Simulation summary

Task: estimate the r2SCAN+rVV10 result for Au14MnMg (P4/mmm, No. 123).
Answer: density of states within about 0.4 eV of the Fermi energy 0.302 states/eV per atom, spin polarisation of the electronic states near the Fermi level -8.03 % and maximum local spin moment 4.480 μB

Q: What does DFT-HSE06 give for a substitutional Pb impurity at the As site in NiPt5As (Pmmm, No. 47) (1 in every 4 substituted) (remark: doubtful: the run may have ended in a false, metastable or unconverged electronic or spin state)?
A: The density of states within about 0.4 eV of the Fermi energy is 0.365 states/eV per atom and the maximum local spin moment is 1.598 μB.

Q: What does DFT (LDA) give for Cu2NiCo4 (R3m, No. 160)?
A: The density of states within about 0.4 eV of the Fermi energy is 1.130 states/eV per atom, the spin polarisation of the electronic states near the Fermi level is -58.59 % and the maximum local spin moment is 1.580 μB.

Q: What does DFT-r2SCAN give for a substitutional Cu impurity at the Fe site in CoFeMn2 (Pmm2, No. 25) (1 in every 8 substituted)?
A: The density of states within about 0.4 eV of the Fermi energy is 1.135 states/eV per atom.

Task: estimate the DFT-PBEsol result for a substitutional Re impurity at the Ru site in NiRu2Ba3O9 (P-3m1, No. 164) (1 in every 4 substituted) (remark: not the ground state; doubtful: the moment doesn't fit the electron count, so bands are partly filled on this k-mesh).
Answer: density of states within about 0.4 eV of the Fermi energy 0.418 states/eV per atom, spin polarisation of the electronic states near the Fermi level -38.61 %, total magnetization of the cell 10.74 μB and maximum local spin moment 1.573 μB

Q: What does DFT-PBEsol give for Pt substituting for Pd (site 1 of 3) in Ca2Pd4Ga3Si (P-4m2) (12.5% Pt)?
A: The density of states within about 0.4 eV of the Fermi energy is 0.476 states/eV per atom.

Task: estimate the DFT-HSE06 result for a substitutional Nb impurity at the vanadium site in A15 NiV3 (1 in every 24 substituted).
Answer: density of states within about 0.4 eV of the Fermi energy 0.826 states/eV per atom

Task: estimate the DFT-HSE06 result for W3TaN4 (Pmm2, No. 25).
Answer: density of states within about 0.4 eV of the Fermi energy 0.368 states/eV per atom